DFT results

We ran B3LYP-D4/C-PCM with 12 explicit outer waters on aqueous [Ni(H2O2)(O2)(H2O)4]⁺ (octahedral, quartet, ligand bound by 1 O and 1 OH, protonated at O and coordinated O; ligand, in any protonation state: peroxide) (remark: a ligand is largely a radical, so the oxidation state is only formal) and found that its average Ni–O bond distance to the ligand is 2.085 Å, its mean bond length from Ni to the ligand's OH is 2.114 Å, its mean nickel–oxygen distance for inner-sphere water ligands is 2.090 Å, its number of hydrogen bonds donated to outer-sphere water molecules is 9 and its hydrogen-bond number NHB (donor: outer waters, acceptor: solute) is 4.